At the rev-vdW-DF2 level, Ge2Ga2Te5 (space group P-3m1) ((0001) plane strained biaxially by +1%, remaining dimensions unchanged) (remark: doubtful) shows a ΔE vs. the undeformed cell of 1.533 meV per atom.
At the Stillinger-Weber (force field) level, ordered Cd0.2Zn0.8Se0.6Te0.4 (space group Cm) ((001) plane strained biaxially by +1.6%, remaining dimensions unchanged) shows a ΔE vs. the undeformed cell of 6.330 meV per atom and an average in-plane normal stress (+ tensile, − compressive) of 2.344 GPa.
At the PET-MAD-S 1.6 (machine-learned potential) level, Ga2TeSe4 (space group I4/m) (under uniaxial strain of +2% in the [001] direction) shows a ΔE vs. the undeformed cell of 2.427 meV per atom and a σ_uniaxial (tensile > 0) of 1.458 GPa.
According to TM, PdCaPO6 (space group P312) (biaxially strained by -3.6% in the (0001) plane) has a ΔE vs. the undeformed cell of 33.17 meV per atom and an average in-plane normal stress (+ tensile, − compressive) of -12.86 GPa.
According to rigid-ion Morse (force field), cubic perovskite TiBaO3 (applied [001]–[110] shear of +1.5%) has a ΔE vs. the undeformed cell of 1.175 meV per atom and a shearing stress of 1.958 GPa.
At the HSE06 hybrid DFT level, OsRuRh8 (space group P2/m) (-3% biaxial strain in the (100) plane) shows a ΔE vs. the undeformed cell of 56.15 meV per atom and an average in-plane normal stress (+ tensile, − compressive) of -23.86 GPa.
According to r2SCAN meta-GGA, tetragonal HfSrO3 (space group I4/mcm) (ε = +1.5% along [110], all other strain components zero) has a ΔE vs. the undeformed cell of 2.740 meV per atom and a σ_uniaxial (tensile > 0) of 4.492 GPa.
According to CHGNet 0.3.0 (machine-learned potential), LuY2La3O9 (space group P3m1) (biaxially strained by -0.75% in the (10-10) plane) has a ΔE vs. the undeformed cell of 0.084 meV per atom and an average in-plane normal stress (+ tensile, − compressive) of -0.216 GPa.
At the SevenNet-l3i5 (machine-learned potential) level, Cr2B3 (space group Cmcm) (ε = +1% along [010], all other strain components zero) shows a ΔE vs. the undeformed cell of 1.166 meV per atom and a σ_uniaxial (tensile > 0) of 4.706 GPa.
At the r2SCAN meta-GGA level, Cu3TlSe2 (space group C2/m) (biaxially strained by -1.5% in the (001) plane) shows a ΔE vs. the undeformed cell of 2.013 meV per atom and an average in-plane normal stress (+ tensile, − compressive) of -1.125 GPa.
At the rigid-ion Morse (force field) level, Zn2MgO3 (space group I-4m2) ((110) plane strained biaxially by +2%, remaining dimensions unchanged) shows a ΔE vs. the undeformed cell of 8.095 meV per atom and an average in-plane normal stress (+ tensile, − compressive) of 5.236 GPa.
At the MACE-MPA-0 (machine-learned potential) level, CoPt2Ni3Si6 (space group P4mm) (+1% uniaxial strain along [110]) shows a ΔE vs. the undeformed cell of 0.882 meV per atom and a σ_uniaxial (tensile > 0) of 2.224 GPa.